Relaxed structures from a DFT study of these cases:
- As on Ga's site with added H near the interface of Al2O3 on cation-terminated In0.5Ga0.5As(001)
- As on Ga's site near the interface of Al2O3 on cation-terminated In0.5Ga0.5As(001)

They can include metastable forms and reference structures, such as a clean host or a free molecule. Learned potentials proposed many of the starting structures, and made any amorphous part.

A periodic cell (Al58As49Ga27H3In28O98, net moment 1 μB), relaxed in HSE06:
263
Lattice="11.849 0 0 0 11.7451 0 0.4268 0.5867 31.418" pbc="T T T"
In 6.517 5.622 0.019
In 0.495 0.091 0.066
Ga 9.089 3.12 0.077
O 7.87 10.567 0.125
Ga 2.67 3.284 0.224
In 11.424 6.592 0.267
In 6.145 0.037 0.462
Ga 2.927 9.148 0.839
Ga 8.97 9.248 0.834
As 4.409 4.701 1.503
As 10.275 4.682 1.646
As 7.665 1.784 1.65
As 7.545 7.433 1.745
As 1.703 1.644 1.82
As 1.559 7.444 1.81
As 10.574 10.735 1.86
As 4.448 10.594 2.006
In 0.067 3.192 3.105
In 5.948 3.239 3.067
Ga 9.053 0.327 3.194
Ga 8.909 6.04 3.232
Ga 3.126 6.051 3.16
In 6.024 8.93 3.278
In 0.105 9.085 3.306
Ga 3.032 0.318 3.385
As 1.718 4.599 4.606
As 7.675 10.502 4.598
As 4.495 1.766 4.703
As 10.35 1.782 4.685
As 7.545 4.592 4.679
As 4.365 7.548 4.708
As 10.332 7.532 4.66
As 1.711 10.513 4.78
In 6.085 0.212 6.093
Ga 3.067 3.185 6.14
Ga 8.949 3.158 6.138
In 0.131 6.081 6.09
Ga 8.992 9.033 6.112
In 11.928 0.275 6.158
In 6.002 6.101 6.152
Ga 3.065 9.039 6.201
As 10.378 4.583 7.548
As 1.712 1.719 7.622
As 7.613 1.689 7.625
As 4.422 4.631 7.625
As 1.685 7.554 7.608
As 7.613 7.584 7.594
As 4.493 10.511 7.587
As 10.341 10.508 7.595
Ga 3.128 0.238 9.033
Ga 8.996 6.034 8.963
Ga 8.987 0.22 9.075
In 11.932 3.15 9.106
In 6.025 3.173 9.093
Ga 3.059 6.1 9.067
In 6.034 9.045 9.102
In 11.936 9.036 9.053
As 10.38 7.425 10.42
As 1.744 10.513 10.45
As 1.679 4.66 10.54
As 7.639 4.658 10.533
As 4.443 7.538 10.539
As 4.457 1.699 10.574
As 10.338 1.667 10.589
As 7.642 10.504 10.578
Ga 8.979 8.827 11.832
Ga 3.047 9.02 11.933
Ga 3.04 3.194 11.981
Ga 9.024 3.23 12.023
In 6.073 6.132 12.043
In 0.191 11.961 11.952
In 6.088 0.267 12.072
In 11.97 6.118 12.061
As 10.724 9.976 13.063
As 4.429 4.652 13.447
As 4.385 10.511 13.365
As 1.62 1.807 13.465
As 10.362 4.67 13.547
As 1.734 7.597 13.52
As 7.654 7.602 13.548
As 7.541 1.944 13.586
H 9.794 10.861 13.88
Ga 3.042 0.284 14.749
Ga 3.121 6.126 14.908
In 6.065 9.24 14.879
As 8.994 0.586 15.051
In 5.849 3.264 15.109
In 11.971 3.295 15.086
Ga 9.003 6.101 15.065
In 11.886 8.838 15.098
As 1.519 10.736 16.193
As 4.504 7.68 16.344
As 4.451 1.459 16.371
As 7.478 10.949 16.382
As 7.56 4.644 16.546
As 1.816 4.746 16.492
As 10.316 1.887 16.672
As 10.352 7.436 16.723
Ga 2.857 9.117 17.415
Ga 8.792 9.208 17.515
Ga 3.059 2.933 17.654
In 6.362 6.568 17.809
In 0.4 0.523 18.046
Ga 8.763 3.086 18.16
O 1.529 8.02 18.165
In 0.477 6.198 18.296
O 7.344 8.294 18.35
In 6.064 0.528 18.381
O 1.59 2.164 18.599
O 7.88 1.622 18.983
O 4.342 3.354 18.962
O 2.791 10.062 19.097
H 9.487 4.03 19.162
O 8.752 10.228 19.156
O 3.401 6.049 19.526
O 4.296 0.746 19.644
Al 1.354 8.981 19.611
O 5.713 10.301 19.723
O 0.747 4.665 19.788
Al 4.605 4.865 19.797
O 6.085 5.879 19.787
Al 7.213 9.366 19.772
O 11.515 9.38 19.856
O 11.652 11.812 19.965
Al 1.16 2.997 20.095
Al 10.207 10.682 20.158
Al 4.025 10.82 20.16
O 11.843 7.018 20.502
Al 4.373 2.284 20.617
Al 8.046 1.515 20.797
O 11.474 2.542 20.833
O 6.286 2.223 20.93
Al 3.133 6.84 21.008
O 2.314 8.354 20.959
O 2.616 2.97 21.107
O 9.599 0.526 21.152
O 7.227 8.242 21.185
Al 0.49 5.56 21.265
O 4.781 4.055 21.386
Al 6.23 6.745 21.364
Al 11.035 8.381 21.357
O 9.62 9.577 21.434
O 8.587 3.13 21.543
Al 11.438 0.89 21.661
O 3.205 10.655 21.816
Al 6.723 3.712 21.935
O 7.373 11.957 21.943
Al 10.319 3.326 21.965
O 2.157 5.696 22.009
O 4.587 6.956 21.996
O 4.323 1.234 22.207
O 10.99 4.947 22.246
O 1.271 0.96 22.399
O 6.956 5.464 22.359
Al 3.087 4.117 22.45
O 9.921 7.422 22.476
Al 8.519 8.579 22.497
O 0.374 9.082 22.534
Al 2.188 9.277 22.479
Al 6.007 1.113 22.626
Al 9.01 11.511 22.825
Al 2.89 12.135 22.837
O 10.895 11.465 23.049
O 11.035 2.342 23.259
O 6.545 2.715 23.379
Al 10.306 6.067 23.503
O 1.63 3.775 23.617
O 2.913 8.123 23.638
O 4.185 4.778 23.702
O 8.572 9.98 23.676
Al 1.068 2.089 23.805
Al 3.836 6.584 23.807
O 7.626 7.706 23.829
Al 11.841 10.247 23.827
O 8.868 1.18 23.967
Al 7.31 6.005 24.044
O 1.822 10.352 24.08
O 8.981 5.197 24.245
O 6.201 0.476 24.389
O 2.812 1.307 24.377
O 11.784 6.386 24.446
Al 7.361 1.789 24.61
Al 1.21 5.133 24.736
O 5.302 6.826 24.748
Al 10.336 1.696 24.915
Al 2.43 8.997 25.099
Al 8.199 8.952 25.098
O 12.114 1.482 25.245
Al 5.065 4.683 25.246
O 6.827 4.806 25.245
O 11.053 9.569 25.242
O 2.659 5.958 25.258
O 6.381 9.56 25.406
O 9.501 7.575 25.547
Al 8.56 4.157 25.717
Al 11.432 7.788 25.71
O 10.26 3.375 25.794
Al 3.722 1.486 25.893
Al 5.422 8.175 25.906
Al 6.109 11.242 25.867
O 4.647 3.053 25.967
O 7.859 2.536 26.067
O 1.275 8.327 26.214
O 3.754 8.778 26.216
O 9.777 0.514 26.29
O 1.057 4.326 26.313
O 4.609 11.833 26.549
O 8.624 9.709 26.689
Al 10.313 10.519 26.698
Al 0.769 1.063 26.844
O 4.555 5.376 26.908
Al 2.646 5.12 27.02
O 2.422 1.5 27.131
Al 11.447 3.674 27.094
O 11.164 6.582 27.051
Al 9.401 6.664 27.05
O 6.6 7.482 27.084
O 12.124 11.191 27.058
O 6.978 12.067 27.217
O 8.739 5.061 27.257
Al 8.487 1.3 27.38
Al 2.63 8.107 27.591
Al 4.874 3.682 27.733
O 11.579 2.079 27.877
O 1.947 6.466 27.982
Al 7.662 8.847 28.029
Al 5.624 6.344 28.125
O 3.125 3.825 28.207
O 10.855 9.461 28.204
Al 12.137 6.212 28.441
O 4.196 7.574 28.393
O 6.097 9.71 28.447
Al 5.443 12.138 28.358
O 4.935 2.115 28.471
O 8.786 2.686 28.533
O 6.28 4.63 28.473
O 8.89 7.475 28.461
Al 0.399 10.418 28.604
Al 8.019 4.235 28.719
O 11.773 4.503 28.687
O 1.995 9.541 28.675
Al 3.106 1.97 28.761
O 9.259 12.076 28.84
O 3.745 11.917 29.146
Al 10.614 1.388 29.235
Al 10.021 8.479 29.448
Al 5.222 8.567 29.42
O 8.477 9.518 29.501
O 11.471 7.193 29.673
Al 3.059 10.484 29.75
O 11.79 11.763 29.717
O 6.194 7.111 29.751
Al 8.087 11.166 29.779
O 6.537 12.041 29.836
O 1.735 2.128 29.913
Al 0.65 3.529 30.016
O 8.32 4.75 30.44
O 10.9 2.673 30.556
O 4.202 9.38 30.569
H 4.138 3.223 30.669
O 1.502 4.63 31.07
O 10.453 8.777 31.177
O 2.169 10.773 31.235
